crystal & case & functional & remark & bond distance between the silver centre and the N donor in the ligand ring [Å] & shortest Ag–O(water) distance [Å] & max. silver–water bond length r(Ag–O$_w$) [Å] \\
\hline
[Ag(C$_6$H$_5$N$_3$)(H$_2$O)$_3$]+ in aqueous media & roughly tetrahedral, singlet, ligand bound by 1 ring N, protonated at ring N; ligand, in any protonation state: benzotriazole & B3LYP-D4/C-PCM with no outer waters & a structure keeps a stray imaginary mode & 2.210 & 2.357 & 2.779 \\